r²SCAN run on Cd3HgMn2Te6 (P3m1, no. 156) (remark: not the ground state) finished: average electron effective mass = 0.07 m_0
r2SCAN+D3(BJ) run on InBiS3 (Cmc21, no. 36) finished: average electron effective mass = 0.39 m_0
TASK run on Sc5AgS8 (F-43m, no. 216) finished: average electron effective mass = 0.73 m_0
rVV10 run on LiScNiPb (F-43m, no. 216) finished: average electron effective mass = 1.14 m_0
PBEsol run on AgHfVO5 (C2/c) (remark: doubtful) finished: average electron effective mass = 1.13 m_0
r²SCAN run on Rb3KH4 (Pm-3m, no. 221) finished: average electron effective mass = 0.52 m_0
HSE06+D3(BJ) run on Hf4N4AtBr3 (Fmm2, no. 42) finished: average electron effective mass = 0.47 m_0
LAK run on AcLaTl2S4 (P2/m, no. 10) (remark: doubtful) finished: average electron effective mass = 1.06 m_0
rVV10 run on Zr2TeSe6 (C2/m, no. 12) finished: average electron effective mass = 0.46 m_0
PBEsol run on K2HOCl (P21/m, no. 11) finished: average electron effective mass = 0.45 m_0
r²SCAN run on AlHfNbO6 (P-31c, no. 163) finished: average electron effective mass = 1.14 m_0
r2SCAN+D3(BJ)-ATM run on Al5As4Sb (Imm2, no. 44) finished: average electron effective mass = 0.32 m_0